First-principles data

## C11b Hf2Cu, Hf_Cu^0 defect, biaxial ε_∥ = -0.8% on (001), 27 atoms/cell
LDA results
density of states within about 0.4 eV of the Fermi energy: 0.787 states/eV per atom

## ordered YAl2.5In0.5 in I4/mmm
PBE results
density of states within about 0.4 eV of the Fermi energy: 0.357 states/eV per atom
Voigt–Reuss–Hill shear modulus: 55.74 GPa
Young's modulus (Voigt–Reuss–Hill average): 132.4 GPa
highest phonon frequency at q = 0 for the cell used in the calculation: 278.6 cm⁻¹
energy of mixing ΔE_mix (reference states: YAl3 and YIn3, both in space group Pm-3m): 32.80 meV/atom
Poisson's ratio (Hill): 0.188

## ZrTi2N3 in P2/m, v_Ti^0 defect (site 3 of 3), cell size N_atoms = 24
PBEsol results
density of states within about 0.4 eV of the Fermi energy: 0.354 states/eV per atom

## RuNbO4 in Cmmm, F substituting for O (next to 2 Nb and 1 Ru), 1 in 16
PW91 results
density of states within about 0.4 eV of the Fermi energy: 0.558 states/eV per atom

## TaMoSe4 in P-6m2, under -0.75% of biaxial strain in the (0001) plane
LDA results
density of states within about 0.4 eV of the Fermi energy: 0.374 states/eV per atom

## palladium (Pd), C_i^0 defect, cell size N_atoms = 27
PBEsol results
remark: doubtful
density of states within about 0.4 eV of the Fermi energy: 1.384 states/eV per atom

## tetragonal diplatinum silicide
PBEsol results
density of states within about 0.4 eV of the Fermi energy: 0.275 states/eV per atom

## Ta3Al5 in Pmmm, Sn substituting for Al (site 1 of 4), 20% Sn
PBE results
density of states within about 0.4 eV of the Fermi energy: 0.581 states/eV per atom